Calculated properties

Formula & System & Theory & Remark & Result \\
\hline
gas-phase dissociative ionization e⁻ + InCl2(OSiMe3) → InCl(OSiMe3)⁺ + Cl + 2 e⁻ & - & ωB97M-V//ωB97X-D3(BJ) & not checked against measurements & reaction threshold energy from thermochemistry at 0 K 11.22 eV \\
polar orthorhombic (Pca21) ZrO$_2$ with Si on 6.25% of the cation sites & (001) film at -3% biaxial strain, one quasi-random Zr30Si2O64 cell, uniform polarization reversal with oxygen crossing the cation planes, through Pbcm & LDA & the same calculation in r2SCAN+rVV10 missed its lab check; real films switch at far lower fields & intrinsic coercive field for forward switching, from the steepest slope of the energy path 23.3 MV/cm; intrinsic coercive field from the maximum slope of the switching path, backward 21.7 MV/cm \\
the gas-phase reaction Ta(OtBu)5 + H2O → Ta(OH)(OtBu)4 + tBuOH & - & transition-state theory on ωB97M-V//PBE0-D3(BJ) & not checked against measurements; the saddle lies below the separated products; the reactants first form a complex; the barrier from the reactants' complex may be much higher & log10(k′/s⁻¹), with k′ the pseudo-first-order rate constant at 100 Pa co-reactant and 200 °C 3.8; log10(k′/s⁻¹), with k′ the pseudo-first-order rate constant at 100 Pa co-reactant and 300 °C 3.4; log10(k′/s⁻¹), with k′ the pseudo-first-order rate constant at 100 Pa co-reactant and 400 °C 3.2 \\
F/TiN(100) with 22.4 F atoms nm⁻² adsorbed on the originally clean surface & removal of one surface atom as NF3(g), 0.71 nm² cell & r²SCAN+rVV10 & not checked against measurements; a rebuilt layer, which a real surface needn't reach; an upper bound; the slab may be too thin & E$_{removal}$ (easiest site found, any ligands from the surface) 12.86 eV \\